Simulation summary

Hf5O9S [Pca21, no. 29] by DFT-HSE06 -> calculated band gap 3.27 eV
K3Mg2SbO6 [C2/m] by r2SCAN+rVV10 -> density 4.13 g/cm³, energy above competing phases 3 meV/atom, cohesive energy 4.38 eV/atom
Li2BeNb2O5 (lithium beryllium niobium oxide) [R3m, no. 160] by the study of doping limits (r2SCAN, against HSE06's band edges) -> p-type doping limit above the valence-band top -0.84 eV, n-type doping limit below the conduction-band bottom 1.25 eV
HfW2O6 (hafnium tungsten oxide) [Pbcn, no. 60], (001) face by DFT-r2SCAN (remark: perhaps lowered by a distortion) -> surface energy 0.75 J/m²
DySCl [Pmmn] by r2SCAN+rVV10 -> volume 26.3 Å³ per atom
RbSnBi [P63mc] by r2SCAN+rVV10 -> density 5.70 g/cm³, energy above competing phases -14 meV/atom, cohesive energy 2.63 eV/atom
NaBa2AlO4 (sodium barium aluminum oxide) [Pnma, no. 62] by DFT-HSE06 -> calculated band gap 4.15 eV
NiCu31Ge4 (nickel copper germanide) [Pm, no. 6], (001) face by DFT-r2SCAN -> adsorption energy of whole H2O in r2SCAN -0.59 eV